Computed values

According to transition-state theory on rev-vdW-DF2//r²SCAN+rVV10 (no better than guessing on published processes), the initial uptake of bis(ethylcyclopentadienyl)ruthenium after the inhibitor butylphosphonic acid (100 Pa; a full layer wherever it stays) on bare TiN(100) versus methylated amorphous SiO2 (a model of SiOCH), with 2.8 Si-CH3 and 1.4 OH per nm² (precursor gas at 10 Pa) (remark: this method missed its lab check on sticking probabilities; first steps on ideal surfaces, not a film's selectivity; one patch of a glass that a learned potential made; the slab may have a lower form; this approach missed its lab check on selectivity; uptake on TiN(100) may be too low) has a log10 of the uptake rate on TiN(100) over that on SiOCH (150 °C) of -93.8, a log10 of the uptake rate on TiN(100) over that on SiOCH (250 °C) of -76.1 and a log10 of the uptake rate on TiN(100) over that on SiOCH (350 °C) of -63.8.